Calculations on HfO2 in the tetragonal P42/nmc structure with Sr replacing 3.12% of the cations, charge-balanced by vacancies on 1.56% of the O sites (relaxed lattice parameters and positions (zero stress), one Hf31SrO63 SQS, no configurational averaging) with r2SCAN+rVV10 (remark: this method missed its lab check; the tetragonal cell is distorted, and is tetragonal only on average; the atoms moved further after the cell was relaxed, which leaves some stress) yield an orientationally averaged static dielectric constant, clamped cell of 29.2, a lowest eigenvalue of the clamped static dielectric tensor of 23.2, a median principal value of the static relative permittivity tensor, constant strain of 29.4 and a maximum principal value of the clamped static dielectric tensor (constant strain) of 35.0. With LDA, we obtain for the tetragonal polymorph of ZrO2 (P42/nmc) (epitaxially strained to the (101) plane of the polar phase at 0% biaxial strain, in its own lowest-energy orientation) (remark: the same calculation in r2SCAN+rVV10 missed its lab check) an orientationally averaged static dielectric constant, clamped cell of 40.3, a strain-clamped static relative permittivity normal to the film, c axis at about 45° to the normal of 34.8, a lowest eigenvalue of the clamped static dielectric tensor of 20.0, a median principal value of the static relative permittivity tensor, constant strain of 49.4 and a maximum principal value of the clamped static dielectric tensor (constant strain) of 51.4. Calculations on monoclinic (P21/c) Hf0.5Zr0.5O2 with Al on 6.25% of the cation sites and compensating vacancies on 1.56% of the O sites (clamped to the polar phase's (111) plane at -1% biaxial strain, in its own lowest orientation, one quasi-random Hf15Zr15Al2O63 cell) with r²SCAN (remark: not checked against measurements; the monoclinic phase is strongly distorted) yield an orientationally averaged static dielectric constant, clamped cell of 24.9, a strain-clamped static permittivity along the film normal, long axis at ~55° and twofold axis at ~55° to the normal, normal within its acute angle of 24.4, a direction-averaged optical permittivity of 4.61, a lowest eigenvalue of the clamped static dielectric tensor of 16.8, a median principal value of the static relative permittivity tensor, constant strain of 24.8 and a maximum principal value of the clamped static dielectric tensor (constant strain) of 33.1. With r2SCAN+rVV10, we obtain for monoclinic P21/c HfO2 doped with 12.5% Si on the cation sites (relaxed lattice parameters and positions (zero stress), one Hf28Si4O64 SQS, no configurational averaging) (remark: the monoclinic phase is strongly distorted) an orientationally averaged static dielectric constant, clamped cell of 19.5, a lowest eigenvalue of the clamped static dielectric tensor of 15.0, a median principal value of the static relative permittivity tensor, constant strain of 19.9 and a maximum principal value of the clamped static dielectric tensor (constant strain) of 23.7. Calculations on Al-doped rutile TiO2 with 2 Al replacing Ti and 1 O vacancy per 16 formula units (lowest arrangement found, (001) film at -2% biaxial strain, space group Fmm2, the ideal rutile cell's axes a ≤ b, single domain at 0 K and fixed strain) with r2SCAN+rVV10 with PBEsol's Born charges and ε∞ (remark: this method missed its lab check; the rutile cell can't hold a distortion that may lower it; functionals disagree over twofold along one direction; functionals disagree on whether it's polar; the cell is polar, so this may be a frozen ferroelectric's response; undoped rutile TiO2 comes out much too soft) yield a mean zero-frequency dielectric permittivity ε(0) of 157, a static relative permittivity along the film normal of 336, a static k-value in the a direction of 68.2, a static dielectric constant along b of 68.2 and a static ε_r along c of 336. With r2SCAN+rVV10, we obtain for polar orthorhombic (Pca21) Hf0.5Zr0.5O2 with Cr on 12.5% of the cation sites and compensating vacancies on 3.12% of the O sites (stress-free, one quasi-random Hf14Zr14Cr4O62 cell) an orientationally averaged static dielectric constant, clamped cell of 22.8, a static k value along the long a-axis at fixed strain of 19.4, an ε_22(0), electronic plus ionic, at fixed strain of 23.2 and an ε_33^S (static, polar axis c) of 25.6. With HSE06, we obtain for polar orthorhombic (Pca21) HfO2 with La on 6.25% of the cation sites, Y on 6.25% of the cation sites and compensating vacancies on 3.12% of the O sites (stress-free, one quasi-random Hf28La2Y2O62 cell) an orientationally averaged static dielectric constant, clamped cell of 23.1, a static k value along the long a-axis at fixed strain of 19.6, an ε_22(0), electronic plus ionic, at fixed strain of 23.2 and an ε_33^S (static, polar axis c) of 26.6. Calculations on perovskite BaTiO3 with 1 Ca for Ti and 1 O vacancy in 8 formula units (lowest arrangement found, stress-free, space group Pm, pseudocubic axes a ≤ b ≤ c, single domain at 0 K and fixed strain) with LDA (remark: the same calculation in r2SCAN+rVV10 missed its lab check; a lower form of the perovskite cell exists; a very soft mode makes the permittivity uncertain along one axis; functionals give different space groups; the cell is polar, so this may be a frozen ferroelectric's response) yield a mean zero-frequency dielectric permittivity ε(0) of 121, a static k-value in the a direction of 310, a static dielectric constant along b of 27.4 and a static ε_r along c of 26.8. Calculations on tetragonal (P42/nmc) ZrO2 co-doped with 9.38 at.% Y and 9.38 at.% V (cation basis) (relaxed lattice parameters and positions (zero stress), one Zr26Y3V3O64 SQS, no configurational averaging) with r²SCAN (remark: the same calculation in r2SCAN+rVV10 missed its lab check) yield an orientationally averaged static dielectric constant, clamped cell of 38.7, a lowest eigenvalue of the clamped static dielectric tensor of 24.4, a median principal value of the static relative permittivity tensor, constant strain of 40.5 and a maximum principal value of the clamped static dielectric tensor (constant strain) of 51.1. With LDA, we obtain for HfO2 in the tetragonal P42/nmc structure with Y replacing 12.5% of the cations, charge-balanced by vacancies on 3.12% of the O sites (epitaxial constraint: polar phase (111), biaxial strain 0%, orientation of lowest energy for this phase, 1 SQS, Hf28Y4O62) (remark: the same calculation in r2SCAN+rVV10 missed its lab check; the tetragonal cell is distorted, and is tetragonal only on average) an orientationally averaged static dielectric constant, clamped cell of 30.4, a strain-clamped static relative permittivity normal to the film, c axis at about 55° to the normal of 27.2, a lowest eigenvalue of the clamped static dielectric tensor of 26.9, a median principal value of the static relative permittivity tensor, constant strain of 29.1 and a maximum principal value of the clamped static dielectric tensor (constant strain) of 35.1. Calculations on P21/c ZrO2 with 3.12% of the cations replaced by Mg and 6.25% by Nb (relaxed lattice parameters and positions (zero stress), one Zr29Nb2MgO64 SQS, no configurational averaging) with HSE06 yield an orientationally averaged static dielectric constant, clamped cell of 20.2, a lowest eigenvalue of the clamped static dielectric tensor of 16.7, a median principal value of the static relative permittivity tensor, constant strain of 21.1 and a maximum principal value of the clamped static dielectric tensor (constant strain) of 22.8. With r²SCAN, we obtain for P21/c HfO2 with 6.25% of the cations replaced by In and 6.25% by Ta (relaxed lattice parameters and positions (zero stress), one Hf28In2Ta2O64 SQS, no configurational averaging) an orientationally averaged static dielectric constant, clamped cell of 18.2, a lowest eigenvalue of the clamped static dielectric tensor of 14.9, a median principal value of the static relative permittivity tensor, constant strain of 19.0 and a maximum principal value of the clamped static dielectric tensor (constant strain) of 20.7. Calculations on perovskite-phase SrTiO3 with 1 strontium substituted for titanium and 1 oxygen vacancy for every 8 formula units (0 K clamped monodomain response, lowest-energy atomic arrangement found, zero-stress geometry in P1, axes a_pc ≤ b_pc ≤ c_pc) with r2SCAN+rVV10 with PBEsol's Born charges and ε∞ (remark: this method missed its lab check; the cell is polar, so this may be a frozen ferroelectric's response; omits the quantum motion that keeps real SrTiO3 non-polar) yield a mean zero-frequency dielectric permittivity ε(0) of 52.0, a static k-value in the a direction of 52.8, a static dielectric constant along b of 66.7 and a static ε_r along c of 36.5. With LDA, we obtain for rutile TiO2 with 1 Ti replaced by In and 1 O by Cl in a supercell of 8 formula units (most stable configuration found, fully relaxed cell, monoclinic Cm, parent rutile axes with a ≤ b, monodomain, constant strain, T = 0 K) (remark: the same calculation in r2SCAN+rVV10 missed its lab check; a very soft mode makes the permittivity uncertain along one axis; the cell is polar, so this may be a frozen ferroelectric's response; undoped rutile TiO2 comes out much too soft) a mean zero-frequency dielectric permittivity ε(0) of 92.9, a static k-value in the a direction of 124, a static dielectric constant along b of 103 and a static ε_r along c of 50.9. Calculations on ZrO2 in the tetragonal P42/nmc structure with Sr replacing 3.12% of the cations, charge-balanced by vacancies on 1.56% of the O sites (relaxed lattice parameters and positions (zero stress), one Zr31SrO63 SQS, no configurational averaging) with LDA (remark: the same calculation in r2SCAN+rVV10 missed its lab check; functionals disagree widely) yield an orientationally averaged static dielectric constant, clamped cell of 41.0, a lowest eigenvalue of the clamped static dielectric tensor of 22.6, a median principal value of the static relative permittivity tensor, constant strain of 50.2 and a maximum principal value of the clamped static dielectric tensor (constant strain) of 50.3. With r²SCAN, we obtain for Hf0.5Zr0.5O2 in the tetragonal P42/nmc structure with Er replacing 6.25% of the cations, charge-balanced by vacancies on 1.56% of the O sites (epitaxial constraint: polar phase (111), biaxial strain 0%, orientation of lowest energy for this phase, 1 SQS, Hf15Zr15Er2O63) (remark: the same calculation in r2SCAN+rVV10 missed its lab check) an orientationally averaged static dielectric constant, clamped cell of 45.8, a strain-clamped static relative permittivity normal to the film, c axis at about 55° to the normal of 42.8, a lowest eigenvalue of the clamped static dielectric tensor of 20.2, a median principal value of the static relative permittivity tensor, constant strain of 56.6 and a maximum principal value of the clamped static dielectric tensor (constant strain) of 60.6.